First-principles data

According to optB88-vdW//rev-vdW-DF2, the elementary step SiBrCl* + * → SiCl* + Br* on NbSi2(10-12) with Si termination (remark: not checked against measurements) has a ΔE_rxn (species adsorbed separately) of -0.90 eV. According to rev-vdW-DF2//r²SCAN+rVV10, the reaction O-H* + Mo(cht)(CO)3 → O-Mo(CO)3(cht·H)* (Mo(cht)(CO)3 = tricarbonyl(cycloheptatriene)molybdenum) on methylated amorphous SiO2 (a model of SiOCH), with 2.8 Si-CH3 and 1.4 OH per nm² (1.45 nm² cell) (remark: not checked against measurements; a structure isn't fully relaxed; one patch of a glass that a learned potential made; the slab may have a lower form) has an energy change of reaction from isolated reactants to adsorbed products of -0.48 eV. At the r²SCAN+rVV10 level, the etch step (*Si)3SiCl + Cl2(g) → (*Si)2SiCl2 + *SiCl (Cl2 breaking the Si-Si back bond) on Si(111) covered by 1 ML H (one per top Si atom) (lateral cell area of 1.15 nm²) (remark: not checked against measurements; a ligand bridges two atoms, which the equation doesn't show; other bonds change too) shows an E(product) − E(separated reactants) of -0.28 eV. At the HSE06-D3(BJ)//r²SCAN+rVV10 level, the reaction O-H* + PCl3 → O-PCl2* + HCl on OH-terminated amorphous Al2O3 (7.2 OH nm⁻²) (lateral cell area: 1.11 nm²) (remark: not checked against measurements; one patch of a glass that a learned potential made; other bonds change too; the slab has a lower form) shows an energy change of reaction from isolated reactants to adsorbed products of -1.78 eV, a ΔE_rxn (separated reactants → separated products) of -1.27 eV and a desorption energy of the gaseous by-product of 0.51 eV. At the rev-vdW-DF2//r²SCAN+rVV10 level, the etch step HBr(g) → Br (on 1 Zr) + H (on 1 N) (HBr splitting its H-Br bond, starting over Zr and N) on clean (100) surface of ZrN (lateral cell area of 1.36 nm²) (remark: not checked against measurements) shows an E(product) − E(separated reactants) of -1.80 eV. According to optB88-vdW//rev-vdW-DF2, the reaction Ir(acac)(CO)* → Ir(acac)* + CO* on Si-terminated IrSi(011) (axes b < a < c) (acac: acetylacetonate) (remark: this method puts whole depositions too far uphill) has a ΔE_rxn (species adsorbed separately) of 0.87 eV. At the RPBE//r²SCAN+rVV10 level, the reaction acetone → C3H5O* + H* (by C-H scission) on clean ruthenium (0001) surface (lateral cell area: 1.01 nm²) (remark: not checked against measurements) shows an energy of the adsorbed products relative to the separated reactants, with surface annealing of -0.17 eV. According to optB88-vdW//rev-vdW-DF2, H2* → 2 H* on CH2CHCH2-precovered Rh(111) (3.0 CH2CHCH2/nm²) (simulation cell of 1.01 nm² in the surface plane) (remark: not checked against measurements; an adsorbed state may be short-lived; it may split as it lands) has a ΔE_rxn (species adsorbed separately) of -0.64 eV. At the RPBE//r²SCAN+rVV10 level, the reaction H* + H* → H2(g) (recombinative desorption) at the two atoms of one dimer (Si-H and Si-H) on H/Si(001)-(2×1) with one subsurface P atom under the active site (2.36 nm² slab cell) (remark: not checked against measurements) shows a reaction energy to the separated products of 0.92 eV, a surface reaction energy excluding product desorption of 0.96 eV and a desorption energy of the gaseous product of -0.04 eV. According to r²SCAN+rVV10, the reaction H* + H* → H2(g) (recombinative desorption) at an adatom and the nearest rest atom (N-H and Al-H) on H-covered AlN(0001)-2×2 with N adatoms (periodic cell with a 1.00 nm² cross section) (remark: not checked against measurements) has a reaction energy to the separated products of 2.95 eV, a reaction energy (to the adsorbed products, before desorption) of 2.76 eV and a desorption energy of the gas-phase product of 0.19 eV. According to r²SCAN+rVV10//rev-vdW-DF2, the reaction Co(acac)3* → Co(acac)2* + acac* on Si-terminated CoSi2(111) (acac: acetylacetonate) (remark: this method puts whole depositions too far uphill) has a ΔE_rxn (species adsorbed separately) of -1.40 eV. At the optB88-vdW//rev-vdW-DF2 level, the surface reaction Mo(OH)Cl4(ads) + H(ads) → MoCl4(ads) + H2O(ads) on Si-terminated hexagonal MoSi2(10-11) (remark: this method puts whole depositions too far uphill; the surface itself rearranges) shows a ΔE_rxn (species adsorbed separately) of 1.19 eV. According to r²SCAN+rVV10, the reaction Hf(NO3)4 → HfN4O12* (with its ring open) at a full inhibitor layer of aniline (bound by aniline → C6H6N* + ½ H2; 2.0 per nm²), less one molecule per cell, on clean tungsten (110) surface (lateral cell area: 1.48 nm²) (remark: not checked against measurements; other bonds change too) has an energy change of reaction from isolated reactants to adsorbed products of -19.00 eV. At the optB88-vdW//rev-vdW-DF2 level, the reaction SiI3N(CH3)2* → N(CH3)2* + SiI3* on Si-terminated C49-TiSi2(021) (axes a < c < b) (remark: not checked against measurements; the surface itself rearranges; an adsorbate has partly split) shows a ΔE_rxn (species adsorbed separately) of -1.10 eV. At the RPBE//rev-vdW-DF2 level, the reaction cyclo[C(CH3)(SiCl3)CHCHCHCH]* → cyclo[C(CH3)(SiCl2)CHCHCHCH]* + Cl* on Si-terminated PtSi(011) (axes b < a < c) (remark: not checked against measurements) shows a ΔE_rxn (species adsorbed separately) of -1.03 eV. According to RPBE//rev-vdW-DF2, the reaction Rh(Me-amd)* → Rh* + Me-amd* on Si-terminated MnP-type RhSi(011) (axes b < a < c) (Me-amd: N,N'-dimethylacetamidinate) (remark: this method puts whole depositions too far uphill) has a ΔE_rxn (species adsorbed separately) of 0.14 eV. According to optB88-vdW//rev-vdW-DF2, *SiHF → *SiF + *H over Ir(211) (remark: not checked against measurements) has a ΔE_rxn (species adsorbed separately) of -1.44 eV. At the rev-vdW-DF2 level, the elementary step SiCl3F* + * → SiCl3* + F* on Mo3Si(110) with Si termination (remark: not checked against measurements) shows a ΔE_rxn (species adsorbed separately) of -0.88 eV. At the RPBE//rev-vdW-DF2 level, the reaction MoO* → Mo* + O* on Mo/N-terminated β-Mo2N(001) (remark: this method puts whole depositions too far uphill) shows a ΔE_rxn (species adsorbed separately) of 0.93 eV. At the RPBE//r²SCAN+rVV10 level, the etch step *ReF2 + *F → ReF3(g) (the Re is an adatom, and takes F from the terrace) on Re(0001) with 1.0 F per nm² on its terrace (1.05 nm² cell) (remark: not checked against measurements; the open-shell product is less sure) shows a reaction energy to the separated products of 3.62 eV and a product desorption energy of 3.67 eV. At the r²SCAN+rVV10//rev-vdW-DF2 level, dissociation of adsorbed RhF into adsorbed Rh and adsorbed F on Al/Rh-terminated RhAl(110) (remark: this method puts whole depositions too far uphill) shows a ΔE_rxn (species adsorbed separately) of -0.56 eV. According to r²SCAN+rVV10//rev-vdW-DF2, AlH(CH3)F* → AlHF* + CH3* on the Al-terminated γ-TiAl (110) surface (remark: this method puts whole depositions too far uphill; the slab's lower magnetic state isn't used) has a ΔE_rxn (species adsorbed separately) of 0.59 eV. At the optB88-vdW//rev-vdW-DF2 level, the reaction Al(CH3)2(Cp)* → Al(CH3)(Cp)* + CH3* on Al-terminated Al3Ta(110) (remark: this method puts whole depositions too far uphill) shows a ΔE_rxn (species adsorbed separately) of 0.22 eV. At the r²SCAN+rVV10 level, the etch step (*N)3Si(NH2) + HF(g) + NH3(g) → (*N)2SiF(NH2) + *NH + NH3(g) (HF breaking the Si-N back bond, with NH3 as the proton's relay) on amorphous Si3N4 surface terminated with 4.3 NH2 and 4.3 NH per nm² (Si site, reactant r(Si-N) = 1.72, 1.75, 1.77, 1.77 Å, rupture of the 1.77 Å bond, A_cell = 1.16 nm²) (remark: not checked against measurements; its edge-sharing tetrahedra may be unusually reactive; one patch of a glass that a learned potential made; one site of one small amorphous model; the surface is metastable, as it has a lower form) shows a ΔE (separated reactants → separated products) of -1.23 eV, a relative energy of the adsorbed product state (separated reactants = 0) of -1.60 eV and a desorption energy of the gas-phase product of 0.38 eV.